DFT results

[DFT-PBEsol] Mg2CdZnO4 in No. 6: hole mass (harmonic mean over directions) = 0.808 m_e, shear modulus (Hill average) = 35.37 GPa, Young's modulus (Hill average) = 96.64 GPa, Poisson's ratio (Hill average) = 0.366, longitudinal speed of sound in a polycrystal = 5.981 km/s
[DFT-PBEsol] tin carbide in No. 186: hole mass (harmonic mean over directions) = 0.226 m_e
[DFT (LDA)] Ge5Si9 in No. 160, under uniaxial strain of -0.75% in the [0001] direction: hole mass (harmonic mean over directions) = 0.159 m_e, energy relative to the unstrained cell = 0.613 meV/atom, uniaxial stress, positive in tension = -1.281 GPa
[DFT-PBEsol] ScFeCl6, ultrathin sheet, in-plane εxx = εyy = -1% (remark: doubtful): hole mass (harmonic mean over directions) = 3.753 m_e
[GLLB-SC] GeSiO4 in No. 14: hole mass (harmonic mean over directions) = 1.488 m_e
[PBE+D3(BJ)] MgB2Br8 in P-3m1 (remark: doubtful): hole mass (harmonic mean over directions) = 2.423 m_e
[PBE+D3] silica in No. 15, -1.5% biaxial strain parallel to (001) (remark: doubtful): hole mass (harmonic mean over directions) = 5.162 m_e
[DFT-PBEsol] rutile tin dioxide in No. 136: hole mass (harmonic mean over directions) = 1.514 m_e
[optB88-vdW] RbLiTa2O6 in No. 25 (remark: doubtful): hole mass (harmonic mean over directions) = 1.718 m_e
[MS2] zirconium silicate in No. 18: hole mass (harmonic mean over directions) = 1.529 m_e
[TPSS] LaYAl2O6 in No. 123 (remark: doubtful): hole mass (harmonic mean over directions) = 0.839 m_e
[PBEsol+SOC] TiSi2C3 in P63mc: hole mass (harmonic mean over directions) = 0.786 m_e